Calculated properties

## PtPdGe₂ [Pmn2₁, #31], (010) surface plane, 17.2 Å thick film
GGA-PBEsol results
mean distance to the nearest neighbour: 2.484 Å
distance between the film's outermost nuclei: 16.27 Å
shortest distance between two atoms: 2.456 Å

## ZrSiC2 [P3m1], neutral C vacancy (next to 4 Zr), 32-atom cell
SCAN results
remark: doubtful
calculated widest gap near the Fermi level: 0.271 eV